When NH4CsI2 (space group No. 141) is calculated with r2SCAN+rVV10, the electron mass (in the ab plane) is 0.36 m_e and the electron mass (along c) is 0.35 m_e.
We ran r2SCAN+rVV10 on C6H10N2S2 (space group No. 15) and found that its electron mass (along b) is 3.1 m_e, its electron mass (at 7° from [10−1]) is 6.1 m_e and its electron mass (at 8° from [101]) is 26 m_e.
We ran r2SCAN+rVV10 on Cs2TlLaO4 (space group No. 82) and found that its electron mass (in the ab plane) is 0.63 m_e and its electron mass (along c) is 0.69 m_e.
When C19H12O2S2 (space group No. 15) is calculated with r2SCAN+rVV10, the electron mass (normal to the bc plane) is 2.4 m_e, the electron mass (along b) is 3.0 m_e and the electron mass (along c) is 10 m_e.
We ran r2SCAN+rVV10 on SrCaMgSbAs (space group No. 36) and found that its electron mass (along a) is 0.16 m_e, its electron mass (along c) is 0.76 m_e and its electron mass (along b) is 0.90 m_e.
When Na5TlO4 (space group No. 61) is calculated with DFT-r2SCAN, the electron mass (along a) is 0.41 m_e, the electron mass (along c) is 0.42 m_e and the electron mass (along b) is 0.42 m_e.
We ran r2SCAN+U on KCuVCl5 (space group No. 15) and found that its electron mass (along b) is 3.0 m_e, its electron mass (at 5° from a) is 6.5 m_e and its electron mass (at 5° from the normal to the ab plane) is 10 m_e.
When CoF3 (space group I4/mcm) is calculated with r2SCAN+U, the electron mass (in the ab plane) is 20 m_e.